DFT results

| crystal | space group | system | functional | remark | result |
|---|---|---|---|---|---|
| monoclinic zirconium dioxide | - | S-on-O substitution (S(O)), on the O site with 3 Zr neighbours at a mean 2.09 Å, net spin 0 μB at charge +6 and 1 μB at charge +5, in a metastable form at charge +5 | DFT-r2SCAN | it has rearranged away from the named sites; one charge is never the lowest (negative U); an unsure charge correction; the host also self-traps holes; such barriers missed their lab check, and real ones can be far lower | classical hole capture barrier at charge +5 from the configuration coordinate diagram 1.56 eV |
| cubic aluminum | Fm-3m, No. 225 | substitutional S on the Al site at the maximum of the generalized stacking fault energy (GSFE) curve for 1/6[11-2] slip on the (111) plane | DFT-r2SCAN | not checked against measurements; a lower structure may be missing | segregation energy at the site closest to the fault plane (negative = bound) -0.335 eV; Δγ per 1% of sites (dilute random solution estimate) -22.0 mJ/m² |
| the reaction RuCp2* + H* → Ru(Cp)* + CpH* on Ru(10-11) | - | - | rev-vdW-DF2 | this method missed its lab check; the path may rise further; a lower path, on which other bonds change too, may exist; only an estimate, as no saddle converged | ETS − EIS, with the reactants adsorbed separately as the initial state 1.57 eV |
| the first intermediate in the aqueous cleavage of the Ge-O bond of Ge(OH)2F-OGe(OH)3 (a cluster model of GeO2) by HF with H3O⁺ | - | 3 further explicit waters, etchant at 1 mol/L, its parts already together, associative path; at this point: adduct | ωB97M-V/SMD//B3LYP-D4 | - | WBI of the Ge–O bond to the leaving group 0.69; intrinsic atomic orbital (IAO) charge on the Ge center 1.82 e; q_IAO(leaving O) -0.93 e |
| amorphous SiO2 with 4.1 OH/nm² | - | bis(ethylcyclopentadienyl)ruthenium adsorbed on a full inhibitor layer of CF3COOH (bound by CF3COOH + OH* → C2O2F3* + H2O; 3.4 per nm²), less one molecule per cell,, 1.45 nm² cell | ωB97M-V//r²SCAN+rVV10 | not checked against measurements; one patch of a glass that a learned potential made; the slab has a lower form | molecular adsorption energy (negative if bound) -0.94 eV |
| monoclinic IGZO | P2/m, No. 10 | native Ga interstitial (Ga(i)), Ga and Zn ordered in rows, charge +2, spin 1/2, about Cs symmetry, nucleus: O with 1 Ga at 2.00 Å and 3 In at 2.12 to 2.21 Å, 2.12 Å from the atom with the most spin | PBEsol on HSE06 geometries | this charge is never the stable one | ¹⁷O isotropic hyperfine coupling constant -54.2 MHz; anisotropic ¹⁷O hyperfine coupling constant b (A∥ = a + 2b) -7.54 MHz; quadrupolar coupling constant χ of oxygen-17 -1.54 MHz; net spin within the atom's Voronoi cell 0.055 electrons |
| the gas-phase reaction GeMe(OH)3 → Ge(OH)3 + Me | - | - | CCSD(T)//PBE0-D3(BJ) | - | bond dissociation enthalpy (BDE) at 298 K 350.5 kJ/mol |
| step H2O* + F* → HF* + OH* on Ir(111) with a preadsorbed F coverage of 13.6 nm⁻² | - | 1.03 nm² cell | r²SCAN+rVV10//rev-vdW-DF2 | the same calculation in rev-vdW-DF2 missed its lab check on clean surfaces' barriers; the clean surface's value is doubtful; the barrier may be too low, as DFT didn't follow the whole path | ETS(covered) − ETS(clean), both relative to the gas phase -1.28 eV |
| clean In2O3(111) surface of the bixbyite phase | - | reaction In* + SiBr4(g) → [1 Si in In's place, with 1 Br adsorbed]* + InBr3(g) at a top In atom (originally bonded to 5 O), 1.78 nm² cell | rev-vdW-DF2//r²SCAN+rVV10 | not checked against measurements | reaction energy of the conversion -2.86 eV |
| reaction Cu(hfac)2* → Cu(hfac)* + hfac* on Al-terminated θ-CuAl2(001) precovered with 1.1 hfac per nm² | - | 1.83 nm² cell, hfac: hexafluoroacetylacetonate | optB88-vdW//rev-vdW-DF2 | the same calculation in rev-vdW-DF2 missed its lab check on clean surfaces' barriers; the surface itself rearranges; the layer rearranges into a higher form than its reference, and a lower one may exist; only an estimate, as no saddle converged | transition-state energy relative to the adsorbed reactant 0.05 eV |
| alpha-silicon nitride | - | Pt-on-Si substitution (Pt(Si)), on the 6c site with 4 N neighbours at a mean 1.74 Å | DFT-HSE06 | - | lowest value of q among the stable charge states -4 e |
| amorphous In-Ga oxide (In:Ga = 1:2) | - | Ga atom (bonded to 4 O; 3.57 Å from the defect) at an O vacancy holding one H (charge -1; as H on metal; the missing O was bonded to 1 In and 3 Ga; nearest metals In at 2.0 Å, Ga at 2.1 Å, Ga at 2.2 Å, Ga at 2.4 Å and Ga at 3.2 Å) | HSE06 on r²SCAN geometries | such values missed their lab check; a learned potential made the glass; metals trap two of the electrons, and in HSE06 such forms are almost never as stable as charge +1 | C_Q(⁷¹Ga) 17.1 MHz |
| In-Ga-Zn oxide (amorphous, 1:4:1 metal atomic ratio) | - | O atom (bonded to 1 In and 2 Ga; 2.63 Å from the defect) at interstitial H (charge -1; as a hydroxyl; nearest metals Ga at 2.4 Å, Ga at 2.5 Å, Ga at 2.9 Å, In at 3.1 Å and Ga at 3.3 Å) | HSE06 on r²SCAN geometries | such values missed their lab check; a learned potential made the glass; metals trap two of the electrons, and in HSE06 such forms are almost never as stable as charge +1 | ¹⁷O NMR quadrupolar coupling parameter C_Q 5.65 MHz |
| wurtzite CoO(0001) with 5.7 bridging OH per nm² (a model of cobalt's native oxide) | - | reaction [C4H9S]* + MoCl5 → Cl* + [C4H9S]MoCl4 at a full inhibitor layer of butanethiol (bound by BuSH + OH* → C4H9S* + H2O; 5.7 per nm²), less one molecule per cell,, 1.40 nm² cell, gas at 10 Pa | transition-state theory on HSE06-D3(BJ)//r²SCAN+rVV10 | not checked against measurements; from a constrained structure, not a true saddle; in the adsorbed product the ligand only bridges to the surface; its electronic state is in doubt; other bonds change too; the top may be a constrained point on the way into the layer; with estimated vibrations | log10(k_−1/s⁻¹) for the reverse step at 400 °C 0.5 |
| the gas-phase abstraction Ru(cymene)(tmm) + OH → Ru(cyclo[C(CH(CH2)(CH3))CHCHC(CH3)CHCH])(tmm) + H2O | - | cymene: p-cymene, tmm: trimethylenemethane | ωB97X-D3(BJ) | - | Ru Hirshfeld charge (first product) 0.34 e; O-H bond length in the second product (bond formed by the reaction) 0.96 Å; Mayer bond order (MBO) of the newly formed O–H bond in the second product 1.00; Hirshfeld partial charge q(O) in the second product -0.33 e |
| structurally amorphous LiAl | - | melt-quenched | DFT-PBEsol | a learned potential made the glass | density of states at the Fermi energy N(EF) 0.29 states/(eV atom); energy above the Fd-3m crystal 0.110 eV/atom |
| single Rh atom on unsupported 1H-phase MoSe2 monolayer with one substitutional O at an upper-face Se site | - | at the transition state for passing through | r²SCAN+rVV10 | - | d_min(Rh–Mo) 2.44 Å; energy cost of deforming the sheet 4.94 eV |
| gaseous Rh(allyl)(CO)⁻ | - | anion of: (allyl)(carbonyl)rhodium | ωB97M-V//ωB97X-D3(BJ) | - | multiplicity of the most stable spin state 2 |
| the gas-phase dissociation SnOBr2 → SnBr2 + O | - | - | B2GP-PLYP-D3(BJ)//ωB97X-D3(BJ) | not checked against measurements | bond dissociation energy D_0 2.38 eV |
| asymmetric 35.4° grain boundary (1 -4 1)/(-11 -4 5) (Σ27) in L12 Al3Sc | - | - | RPBE | not checked against measurements | specific grain boundary energy 0.98 J/m² |
| BH2OC(CH3)(CHC(CH3)(O)) adsorbed on the Mo(110) surface | - | - | detailed balance with unit sticking on RPBE//rev-vdW-DF2 | the same calculation in rev-vdW-DF2 missed its lab check on binding energies | base-10 logarithm of the desorption rate constant in s⁻¹ at 200 °C 4.7; base-10 logarithm of the desorption rate constant in s⁻¹ at 300 °C 7.4; base-10 logarithm of the desorption rate constant in s⁻¹ at 400 °C 9.2 |
| otherwise H-covered GaN(0001) | - | reaction In(CH3)3(g) + NH2* → NH(In(CH3)2)* + CH4(g) (exchange with a surface group; the two bonds swap partners) at a surface Ga atom, H on three top atoms in four, a neighbouring Ga bears H, 1.05 nm² cell | rev-vdW-DF2//r²SCAN+rVV10 | not checked against measurements; the surface rearranged as it relaxed | overall reaction energy, from separated reactants to separated products -0.70 eV; reaction energy ΔE, separated reactants → adsorbed products (before desorption) -0.88 eV; product desorption energy 0.18 eV |
| Al(C2H5)3F(a) → Al(C2H5)3(a) + F(a) on RhAl(110)-Al/Rh | - | - | RPBE//rev-vdW-DF2 | a bond is so stretched that an adsorbate may be little more than its pieces | transition-state energy relative to the adsorbed reactant 0.36 eV |
| In-Ga-Zn oxide (amorphous, 1:1:2 metal atomic ratio) | - | Zn atom (neighbours O at 2.05, 2.06, 2.07, 2.10 and 2.31 Å; nearest metal Zn at 2.82 Å), defect-free, quenched sample 5 | r²SCAN ΔSCF | not checked against measurements; a learned potential made the glass | ΔBE(Zn 2p) relative to the Zn mean in the defect-free film 0.40 eV |
| B-doped wurtzite GaN with B on 4.17% of cation sites | - | (0001) film at -2% biaxial strain, one quasi-random Ga46B2N48 cell, lowest unconstrained path found for polarization reversal in 48 formula units | HSE06 on r²SCAN+rVV10 geometries | not checked against measurements | polarisation switching barrier 115.9 meV per formula unit |
| bare Co(0001) | - | O atom (in CO; bonded to C) of reacted Mo(CO)6 (split into C5MoO5 (on Co) and CO (on Co)), coverage 1.19 per nm² | r²SCAN+rVV10 | other products may be lower | oxygen–carbon bond length 1.18 Å; height along the surface normal, measured from the adsorbate-free slab's topmost heavy atom 2.6 Å |
| gas-phase dissociative electron attachment e⁻ + GeEtCl2 → GeEtCl⁻ + Cl | - | - | B2GP-PLYP-D3(BJ)//ωB97X-D3(BJ) | not checked against measurements | Eth (thermochemical, 0 K) 1.64 eV |
| hydroxylated rutile SnO2(110), with 4.7 terminal OH and 4.7 bridging OH per nm² | - | Hf atom (in Cl3Hf; bonded to 3 Cl, and to 2 O of the surface) of the adsorbed product of the step O-H* + HfCl4 → O-HfCl3* + HCl, coverage 0.78 per nm² | r²SCAN ΔSCF on r²SCAN+rVV10 geometries | its lab check passed, but had no case like this; its calibration, in a metal, may not carry over; the product may have lower forms; less sure for a transition metal in a compound | binding energy Eb of the hafnium 4f7/2 level with respect to the vacuum level of the surface without adsorbates (calibrated to one measured line) 21.99 eV |
| gaseous Au(CO)⁺ | - | singlet, cation of: carbonylgold | ωB97X-D3(BJ) | - | net atomic charge of gold in the Hirshfeld scheme 0.72 e; Hirshfeld charge of the carbonyl ligand 0.28 e |
| Sn-doped t-Hf0.5Zr0.5O2 (P42/nmc, 6.25% Sn on cation sites) | - | clamped to the polar phase's (001) plane at -2% biaxial strain, in its own lowest orientation, one quasi-random Hf15Zr15Sn2O64 cell | DFT-r2SCAN | not checked against measurements; the tetragonal cell is distorted, and is tetragonal only on average | average high-frequency dielectric constant ε∞ 4.81 |
| gas-phase reaction Al(N(CH3)2)2(acac) → Al(CH3C(O)CHC(CH2)O)(N(CH3)2) + HN(CH3)2 | - | acac: acetylacetonate | transition-state theory on ωB97M-V//PBE0-D3(BJ) with Lindemann falloff | this method missed its lab check on main-group rates; the saddle lies below the separated products | log10 of the first-order rate constant in s⁻¹ at 300 °C under 100 Pa of N2 0.4 |
| wurtzite GaN with Ca on 4.17% of the cation sites and Si on 4.17% of the cation sites | - | stress-free, one quasi-random Ga44Ca2Si2N48 cell, single domain | DFT-HSE06 | not checked against measurements | piezoelectric stress constant e33 0.79 C/m²; piezoelectric stress constant e31 -0.41 C/m²; piezoelectric stress constant e15 -0.31 C/m²; e31,eff of a substrate-clamped thin film -0.63 C/m² |